1. body-centered tetragonal indium metal, -1% uniaxial deformation along [001]: PBEsol+D3(BJ) basal-plane resistivity scaling figure of merit (ρ_0λ) 6.598 10⁻¹⁶ Ω m², (ρλ)_c 6.230 10⁻¹⁶ Ω m²
2. BaSr2Mg (P4/mmm): r2SCAN basal-plane resistivity scaling figure of merit (ρ_0λ) 26.04 10⁻¹⁶ Ω m², (ρλ)_c 20.11 10⁻¹⁶ Ω m²
3. MoIr2Cu (P4/mmm): r2SCAN basal-plane resistivity scaling figure of merit (ρ_0λ) 5.122 10⁻¹⁶ Ω m², (ρλ)_c 7.340 10⁻¹⁶ Ω m²
4. tetragonal MgPdZn2 (P4/mmm): r2SCAN basal-plane resistivity scaling figure of merit (ρ_0λ) 7.715 10⁻¹⁶ Ω m², (ρλ)_c 10.13 10⁻¹⁶ Ω m²
5. tetragonal AuNi2Sn (P4/mmm): r2SCAN basal-plane resistivity scaling figure of merit (ρ_0λ) 10.42 10⁻¹⁶ Ω m², (ρλ)_c 16.63 10⁻¹⁶ Ω m²
6. ZrSi2Ge (I4/mmm), on the lattice of ZrGa2Ge: r2SCAN basal-plane resistivity scaling figure of merit (ρ_0λ) 8.644 10⁻¹⁶ Ω m², (ρλ)_c 9.790 10⁻¹⁶ Ω m²
7. fluorite-type nickel disilicide, +2% (001) biaxial strain: MS-PBEl basal-plane resistivity scaling figure of merit (ρ_0λ) 12.51 10⁻¹⁶ Ω m², (ρλ)_c 14.74 10⁻¹⁶ Ω m²
8. tetragonal MgLa2Y (P4mm): r2SCAN basal-plane resistivity scaling figure of merit (ρ_0λ) 15.32 10⁻¹⁶ Ω m², (ρλ)_c 15.75 10⁻¹⁶ Ω m²
9. tetragonal NbVN (P4/nmm): PBEsol basal-plane resistivity scaling figure of merit (ρ_0λ) 7.541 10⁻¹⁶ Ω m², (ρλ)_c 15.09 10⁻¹⁶ Ω m², Poisson's ratio from the Hill-averaged bulk and shear moduli 0.263, isotropic aggregate V_P 8.058 km/s, polycrystalline shear wave velocity 4.568 km/s, elastic Debye temperature θ_D 671.6 K
10. tetragonal Ru2CuAl (P4/mmm): PBEsol basal-plane resistivity scaling figure of merit (ρ_0λ) 6.988 10⁻¹⁶ Ω m², (ρλ)_c 6.875 10⁻¹⁶ Ω m², Poisson's ratio from the Hill-averaged bulk and shear moduli 0.296, isotropic aggregate V_P 6.322 km/s, polycrystalline shear wave velocity 3.401 km/s, elastic Debye temperature θ_D 483.9 K
11. rhombohedral SrPdNiZn (R3m): r2SCAN basal-plane resistivity scaling figure of merit (ρ_0λ) 10.77 10⁻¹⁶ Ω m², (ρλ)_c 33.54 10⁻¹⁶ Ω m²
12. tetragonal YPdAlSi2 (I-4m2): PBEsol basal-plane resistivity scaling figure of merit (ρ_0λ) 25.27 10⁻¹⁶ Ω m², (ρλ)_c 16.77 10⁻¹⁶ Ω m², Poisson's ratio from the Hill-averaged bulk and shear moduli 0.319, isotropic aggregate V_P 5.893 km/s, polycrystalline shear wave velocity 3.035 km/s, elastic Debye temperature θ_D 396.1 K
13. tetragonal WPtCu (P4/nmm): PBEsol basal-plane resistivity scaling figure of merit (ρ_0λ) 9.300 10⁻¹⁶ Ω m², (ρλ)_c 24.46 10⁻¹⁶ Ω m², Poisson's ratio from the Hill-averaged bulk and shear moduli 0.321, isotropic aggregate V_P 4.683 km/s, polycrystalline shear wave velocity 2.404 km/s, elastic Debye temperature θ_D 332.6 K
14. bcc wolfram, -0.5% uniaxial deformation along [111]: r2SCAN basal-plane resistivity scaling figure of merit (ρ_0λ) 9.004 10⁻¹⁶ Ω m², (ρλ)_c 8.966 10⁻¹⁶ Ω m², ΔE vs. the undeformed cell 0.296 meV/atom, uniaxial normal stress (compression negative) -1.503 GPa
15. rhombohedral BaPdAu2 (R-3m): BEEF-vdW basal-plane resistivity scaling figure of merit (ρ_0λ) 11.19 10⁻¹⁶ Ω m², (ρλ)_c 38.52 10⁻¹⁶ Ω m²
16. tetragonal ordered NbNiGe0.5Si0.5 (P4mm): PBEsol basal-plane resistivity scaling figure of merit (ρ_0λ) 16.34 10⁻¹⁶ Ω m², (ρλ)_c 6.822 10⁻¹⁶ Ω m², Poisson's ratio from the Hill-averaged bulk and shear moduli 0.300, isotropic aggregate V_P 6.462 km/s, polycrystalline shear wave velocity 3.456 km/s, elastic Debye temperature θ_D 480.5 K
17. face-centered cubic iridium, (111) in-plane biaxial strain of +1.6%, no out-of-plane cell relaxation: r2SCAN+D3(BJ) basal-plane resistivity scaling figure of merit (ρ_0λ) 3.748 10⁻¹⁶ Ω m², (ρλ)_c 3.853 10⁻¹⁶ Ω m², ΔE vs. the undeformed cell 20.31 meV/atom, mean in-plane stress (negative in compression) 13.81 GPa
18. rhombohedral PdAgN2 (R-3m): r2SCAN basal-plane resistivity scaling figure of merit (ρ_0λ) 9.384 10⁻¹⁶ Ω m², (ρλ)_c 10.61 10⁻¹⁶ Ω m²
19. tetragonal BaZr2As2 (I4/mmm): PBEsol basal-plane resistivity scaling figure of merit (ρ_0λ) 14.07 10⁻¹⁶ Ω m², (ρλ)_c 18.94 10⁻¹⁶ Ω m², Poisson's ratio from the Hill-averaged bulk and shear moduli 0.249, isotropic aggregate V_P 3.856 km/s, polycrystalline shear wave velocity 2.228 km/s, elastic Debye temperature θ_D 250.9 K
20. tetragonal BaAuAgGe2 (I-4m2): PBEsol basal-plane resistivity scaling figure of merit (ρ_0λ) 17.51 10⁻¹⁶ Ω m², (ρλ)_c 11.80 10⁻¹⁶ Ω m², Poisson's ratio from the Hill-averaged bulk and shear moduli 0.292, isotropic aggregate V_P 3.675 km/s, polycrystalline shear wave velocity 1.992 km/s, elastic Debye temperature θ_D 235.9 K
21. Ca2Pd (I4/mmm): PBEsol basal-plane resistivity scaling figure of merit (ρ_0λ) 20.48 10⁻¹⁶ Ω m², (ρλ)_c 15.87 10⁻¹⁶ Ω m², Poisson's ratio from the Hill-averaged bulk and shear moduli 0.272, isotropic aggregate V_P 3.818 km/s, polycrystalline shear wave velocity 2.137 km/s, elastic Debye temperature θ_D 235.1 K
22. tetragonal V2CuGa (P4/mmm): r2SCAN basal-plane resistivity scaling figure of merit (ρ_0λ) 6.837 10⁻¹⁶ Ω m², (ρλ)_c 12.89 10⁻¹⁶ Ω m²
23. tetragonal NbPt2Ni (I-4m2): r2SCAN basal-plane resistivity scaling figure of merit (ρ_0λ) 12.49 10⁻¹⁶ Ω m², (ρλ)_c 14.29 10⁻¹⁶ Ω m²
24. face-centered cubic platinum, under uniaxial strain of +3% in the [111] direction, other dimensions fixed: r2SCAN+rVV10 basal-plane resistivity scaling figure of merit (ρ_0λ) 3.539 10⁻¹⁶ Ω m², (ρλ)_c 4.074 10⁻¹⁶ Ω m², ΔE vs. the undeformed cell 14.05 meV/atom, uniaxial normal stress (compression negative) 9.671 GPa
25. Zr2SnN (R3m), on the lattice of Ti2SnN: r2SCAN basal-plane resistivity scaling figure of merit (ρ_0λ) 9.968 10⁻¹⁶ Ω m²
26. tetragonal WRu2Pd (P4/mmm): r2SCAN basal-plane resistivity scaling figure of merit (ρ_0λ) 8.873 10⁻¹⁶ Ω m², (ρλ)_c 11.74 10⁻¹⁶ Ω m²
27. tetragonal MgTi2Ir3 (P4/mmm): PBEsol basal-plane resistivity scaling figure of merit (ρ_0λ) 20.14 10⁻¹⁶ Ω m², (ρλ)_c 6.350 10⁻¹⁶ Ω m², Poisson's ratio from the Hill-averaged bulk and shear moduli 0.286, isotropic aggregate V_P 4.821 km/s, polycrystalline shear wave velocity 2.638 km/s, elastic Debye temperature θ_D 356.8 K
28. tetragonal RuNiIr (I4mm): r2SCAN basal-plane resistivity scaling figure of merit (ρ_0λ) 4.270 10⁻¹⁶ Ω m², (ρλ)_c 6.723 10⁻¹⁶ Ω m²
29. tetragonal Nb3W2Al (P4/mmm): PBEsol basal-plane resistivity scaling figure of merit (ρ_0λ) 14.00 10⁻¹⁶ Ω m², (ρλ)_c 14.18 10⁻¹⁶ Ω m², Poisson's ratio from the Hill-averaged bulk and shear moduli 0.319, isotropic aggregate V_P 5.331 km/s, polycrystalline shear wave velocity 2.748 km/s, elastic Debye temperature θ_D 359.8 K
30. tetragonal Rh3CuAl2 (P4/mmm): PBEsol basal-plane resistivity scaling figure of merit (ρ_0λ) 9.508 10⁻¹⁶ Ω m², (ρλ)_c 16.26 10⁻¹⁶ Ω m², Poisson's ratio from the Hill-averaged bulk and shear moduli 0.295, isotropic aggregate V_P 6.176 km/s, polycrystalline shear wave velocity 3.328 km/s, elastic Debye temperature θ_D 471.3 K
31. cubic TaNiSi (F-43m), -2% (001) biaxial strain: r2SCAN+rVV10 basal-plane resistivity scaling figure of merit (ρ_0λ) 8.975 10⁻¹⁶ Ω m², (ρλ)_c 10.37 10⁻¹⁶ Ω m², ΔE vs. the undeformed cell 11.90 meV/atom, mean in-plane stress (negative in compression) -6.614 GPa
32. hexagonal ZrAgCu (P-6m2): PBEsol basal-plane resistivity scaling figure of merit (ρ_0λ) 11.72 10⁻¹⁶ Ω m², (ρλ)_c 8.585 10⁻¹⁶ Ω m²